At the r²SCAN+DMFT at 600 K with a fixed double counting, paramagnetic level, cobalt monoboride in Pnma, orthorhombic shows a paramagnet's gap by DMFT of 0.0 eV, a mass enhancement by DMFT of 1.28, an instantaneous local moment by DMFT of 1.38 μB and a lasting local moment by DMFT of 0.06 μB. In experiments on CoB (Pnma), the band gap is 0 eV (a metal, no gap). At the r²SCAN+DMFT at 600 K with a fixed double counting, paramagnetic level, MoMnC in P4/mmm, tetragonal shows a paramagnet's gap by DMFT of 0.0 eV, an instantaneous local moment by DMFT of 2.86 μB and a lasting local moment by DMFT of 2.24 μB. At the PBEsol+DMFT at 600 K with a fixed double counting, paramagnetic level, FeSi2P3 in Imm2, orthorhombic (double counting: fixed, bands: pbesol, kelvin: 600) shows a paramagnet's gap by DMFT of 0.0 eV, a paramagnet's largest lasting local moment along one axis by DMFT of 1.71 μB and a largest instantaneous local moment along one axis by DMFT of 2.14 μB. According to PBEsol+DMFT at 600 K with a fixed double counting, paramagnetic, Ca3La12Ni5N15 in P2, monoclinic (double counting: fixed, bands: pbesol, kelvin: 600) has a paramagnet's gap by DMFT of 0.0 eV, a mass enhancement by DMFT of 2.75, an electronic heat capacity coefficient γ by DMFT, per formula unit of 164.2 mJ/(mol K²), a paramagnet's largest lasting local moment along one axis by DMFT of 0.65 μB and a largest instantaneous local moment along one axis by DMFT of 1.12 μB. According to PBEsol+DMFT at 600 K with a fixed double counting, paramagnetic, Hf3Fe2CuSn3 in P-62m (double counting: fixed, bands: pbesol, kelvin: 600) has a paramagnet's gap by DMFT of 0.0 eV, a mass enhancement by DMFT of 1.68, an electronic heat capacity coefficient γ by DMFT, per formula unit of 23.3 mJ/(mol K²), a paramagnet's largest lasting local moment along one axis by DMFT of 0.64 μB and a largest instantaneous local moment along one axis by DMFT of 1.86 μB. According to PBEsol+DMFT at 600 K with a fixed double counting, paramagnetic, Ni2Pd6Te in C2/m, monoclinic (double counting: fixed, bands: pbesol, kelvin: 600) has a paramagnet's gap by DMFT of 0.0 eV, a mass enhancement by DMFT of 2.08, an electronic heat capacity coefficient γ by DMFT, per formula unit of 66.0 mJ/(mol K²), a paramagnet's largest lasting local moment along one axis by DMFT of 0.77 μB and a largest instantaneous local moment along one axis by DMFT of 1.07 μB. At the r²SCAN+DMFT at 600 K with J = 1.05 eV and a fixed double counting, paramagnetic level, VMn2C in Pnma, orthorhombic (j: 1.05, double counting: fixed, bands: r2scan, kelvin: 600) shows a paramagnet's gap by DMFT of 0.0 eV, a paramagnet's largest lasting local moment along one axis by DMFT of 1.07 μB and a largest instantaneous local moment along one axis by DMFT of 2.41 μB. According to PBEsol+DMFT at 600 K with a fixed double counting, paramagnetic, Fe2Co3Sb in P-3m1, trigonal (double counting: fixed, bands: pbesol, kelvin: 600) has a paramagnet's gap by DMFT of 0.0 eV, a paramagnet's largest lasting local moment along one axis by DMFT of 2.62 μB and a largest instantaneous local moment along one axis by DMFT of 2.80 μB. At the r²SCAN+DMFT at 600 K, paramagnetic level, Ba3MoTc2O9 in P63/mmc (double counting: following, bands: r2scan, kelvin: 600) shows a paramagnet's gap by DMFT of 0.0 eV, a lasting local moment by DMFT of 1.34 μB and an instantaneous local moment by DMFT of 2.06 μB. At the PBEsol+DMFT at 600 K, paramagnetic level, MnMoO6 in Pc, monoclinic (double counting: following, bands: pbesol, kelvin: 600) shows a paramagnet's gap by DMFT of 0.0 eV, a mass enhancement by DMFT of 1.62, an electronic heat capacity coefficient γ by DMFT, per formula unit of 20.1 mJ/(mol K²), a lasting local moment by DMFT of 0.80 μB and an instantaneous local moment by DMFT of 1.96 μB. According to r²SCAN+DMFT at 600 K with U = 7 eV and a fixed double counting, paramagnetic, Li6Ni2CuN3 in R-3, rhombohedral (u: 7.0, double counting: fixed, bands: r2scan, kelvin: 600) has a paramagnet's gap by DMFT of 0.0 eV, a paramagnet's largest lasting local moment along one axis by DMFT of 0.39 μB and a largest instantaneous local moment along one axis by DMFT of 1.07 μB. At the r²SCAN+DMFT at 600 K with a fixed double counting, paramagnetic level, Pd3Pb in Pm-3m, cubic (double counting: fixed, bands: r2scan, kelvin: 600) shows a paramagnet's gap by DMFT of 0.0 eV, a mass enhancement by DMFT of 1.00, a paramagnet's largest lasting local moment along one axis by DMFT of 0.00 μB and a largest instantaneous local moment along one axis by DMFT of 0.64 μB. According to PBEsol+DMFT at 600 K with a fixed double counting, paramagnetic, FePd2ZnAs in P4/nmm (double counting: fixed, bands: pbesol, kelvin: 600) has a paramagnet's gap by DMFT of 0.0 eV, a mass enhancement by DMFT of 2.45, an electronic heat capacity coefficient γ by DMFT, per formula unit of 15.2 mJ/(mol K²), a paramagnet's largest lasting local moment along one axis by DMFT of 1.40 μB and a largest instantaneous local moment along one axis by DMFT of 2.22 μB. At the PBEsol+DMFT at 600 K, paramagnetic level, MnTcO3 in R3c, rhombohedral (double counting: following, bands: pbesol, kelvin: 600) shows a paramagnet's gap by DMFT of 1.3 eV, a paramagnet's largest lasting local moment along one axis by DMFT of 4.81 μB and a largest instantaneous local moment along one axis by DMFT of 4.83 μB. According to r²SCAN+DMFT at 600 K, paramagnetic, GaV2O6 in P21/c, monoclinic (double counting: following, bands: r2scan, kelvin: 600) has a paramagnet's gap by DMFT of 0.0 eV, a paramagnet's largest lasting local moment along one axis by DMFT of 0.41 μB and a largest instantaneous local moment along one axis by DMFT of 1.48 μB. At the PBEsol+DMFT at 600 K with a fixed double counting, paramagnetic level, LaNi2P4 in I4/mmm, tetragonal shows a paramagnet's gap by DMFT of 0.0 eV, a mass enhancement by DMFT of 1.13, an electronic heat capacity coefficient γ by DMFT, per formula unit of 4.4 mJ/(mol K²), a largest instantaneous local moment along one axis by DMFT of 0.97 μB and a paramagnet's largest lasting local moment along one axis by DMFT of 0.05 μB. At the r²SCAN+DMFT at 600 K with a fixed double counting, paramagnetic level, Na4Li2ZrTi3Te9 in P3m1, trigonal (double counting: fixed, bands: r2scan, kelvin: 600) shows a paramagnet's gap by DMFT of 0.0 eV, a paramagnet's largest lasting local moment along one axis by DMFT of 1.05 μB and a largest instantaneous local moment along one axis by DMFT of 1.70 μB. According to r²SCAN+DMFT at 600 K with a fixed double counting, paramagnetic, Mo2Mn3Si in P63/mmc, hexagonal (double counting: fixed, bands: r2scan, kelvin: 600) has a paramagnet's gap by DMFT of 0.0 eV and a paramagnet's largest lasting local moment along one axis by DMFT of 1.00 μB. At the r²SCAN+DMFT at 600 K with a fixed double counting, paramagnetic level, Ni3Pd13Te2 in P321, trigonal (double counting: fixed, bands: r2scan, kelvin: 600) shows a paramagnet's gap by DMFT of 0.0 eV, a paramagnet's largest lasting local moment along one axis by DMFT of 0.67 μB and a largest instantaneous local moment along one axis by DMFT of 1.06 μB. At the r²SCAN+DMFT at 600 K with a fixed double counting, paramagnetic level, LiCd3Co4Mn8S16 in P-4m2, tetragonal (double counting: fixed, kelvin: 600) shows a paramagnet's gap by DMFT of 0.0 eV, a paramagnet's largest lasting local moment along one axis by DMFT of 4.36 μB and a largest instantaneous local moment along one axis by DMFT of 4.43 μB. At the r²SCAN+DMFT at 600 K with a fixed double counting, paramagnetic level, Mo2CrSi2 in P4/mbm, tetragonal (double counting: fixed, bands: r2scan, kelvin: 600) shows a paramagnet's gap by DMFT of 0.0 eV, a paramagnet's largest lasting local moment along one axis by DMFT of 2.44 μB and a largest instantaneous local moment along one axis by DMFT of 3.00 μB. At the r²SCAN+DMFT at 600 K with a fixed double counting, paramagnetic level, Sr2NiPd3 in R-3m, rhombohedral (double counting: fixed, bands: r2scan, kelvin: 600) shows a paramagnet's gap by DMFT of 0.0 eV, a mass enhancement by DMFT of 1.19, an electronic heat capacity coefficient γ by DMFT, per formula unit of 6.7 mJ/(mol K²), a paramagnet's largest lasting local moment along one axis by DMFT of 0.10 μB and a largest instantaneous local moment along one axis by DMFT of 0.89 μB. At the PBEsol+DMFT at 600 K with a fixed double counting, paramagnetic level, CoNiPt2 in P4/mmm (double counting: fixed, kelvin: 600) shows a paramagnet's gap by DMFT of 0.0 eV, a mass enhancement by DMFT of 2.40, an electronic heat capacity coefficient γ by DMFT, per formula unit of 52.2 mJ/(mol K²), a paramagnet's largest lasting local moment along one axis by DMFT of 1.30 μB and a largest instantaneous local moment along one axis by DMFT of 1.81 μB. At the r²SCAN+DMFT at 600 K with a fixed double counting, paramagnetic level, Ta2Fe4AlSi in P4/mmm, tetragonal (double counting: fixed, bands: r2scan, kelvin: 600) shows a paramagnet's gap by DMFT of 0.0 eV, a paramagnet's largest lasting local moment along one axis by DMFT of 0.35 μB and a largest instantaneous local moment along one axis by DMFT of 1.61 μB. According to PBEsol+DMFT at 600 K with J = 0.64 eV, paramagnetic, MgCrN2 in R-3m, rhombohedral (j: 0.64, double counting: following, bands: pbesol, kelvin: 600) has a paramagnet's gap by DMFT of 0.0 eV, a mass enhancement by DMFT of 2.37, an electronic heat capacity coefficient γ by DMFT, per formula unit of 7.0 mJ/(mol K²), a paramagnet's largest lasting local moment along one axis by DMFT of 1.19 μB and a largest instantaneous local moment along one axis by DMFT of 2.17 μB. According to PBEsol+DMFT at 600 K with a fixed double counting, paramagnetic, Mn3AlC in Pm-3m, cubic (double counting: fixed, bands: pbesol, kelvin: 600) has a paramagnet's gap by DMFT of 0.0 eV, a paramagnet's largest lasting local moment along one axis by DMFT of 2.10 μB and a largest instantaneous local moment along one axis by DMFT of 2.77 μB. According to PBEsol+DMFT at 1200 K, paramagnetic, Rb3RhO2 in P41212, tetragonal (double counting: following, kelvin: 1200) has a paramagnet's gap by DMFT of 0.9 eV, a paramagnet's largest lasting local moment along one axis by DMFT of 1.70 μB and a largest instantaneous local moment along one axis by DMFT of 1.89 μB. According to r²SCAN+DMFT at 600 K with a fixed double counting, paramagnetic, Y6Co13Cu5 in P-3m1, trigonal has a paramagnet's gap by DMFT of 0.0 eV, a largest instantaneous local moment along one axis by DMFT of 1.48 μB and a paramagnet's largest lasting local moment along one axis by DMFT of 0.56 μB. According to r²SCAN+DMFT at 600 K with a fixed double counting, paramagnetic, Ti3Mn4Al in Im-3m, cubic (double counting: fixed, bands: r2scan, kelvin: 600) has a paramagnet's gap by DMFT of 0.0 eV, a paramagnet's largest lasting local moment along one axis by DMFT of 0.68 μB and a largest instantaneous local moment along one axis by DMFT of 1.97 μB. At the r²SCAN+DMFT at 600 K, paramagnetic level, MnTaN in P4/nmm, tetragonal (double counting: following, bands: r2scan, kelvin: 600) shows a paramagnet's gap by DMFT of 0.0 eV, a lasting local moment by DMFT of 0.90 μB and an instantaneous local moment by DMFT of 2.01 μB. According to PBEsol+DMFT at 600 K with a fixed double counting, paramagnetic, Ta2MoFe6 in R-3m, rhombohedral (double counting: fixed, bands: pbesol, kelvin: 600) has a paramagnet's gap by DMFT of 0.0 eV, a mass enhancement by DMFT of 1.93, an electronic heat capacity coefficient γ by DMFT, per formula unit of 70.1 mJ/(mol K²), a paramagnet's largest lasting local moment along one axis by DMFT of 0.95 μB and a largest instantaneous local moment along one axis by DMFT of 2.04 μB. At the PBEsol+DMFT at 600 K with a fixed double counting, paramagnetic level, Co2FeSe3 in P21/m, monoclinic (double counting: fixed, kelvin: 600) shows a paramagnet's gap by DMFT of 0.0 eV, a mass enhancement by DMFT of 2.18, an electronic heat capacity coefficient γ by DMFT, per formula unit of 35.0 mJ/(mol K²), a lasting local moment by DMFT of 1.60 μB and an instantaneous local moment by DMFT of 2.42 μB.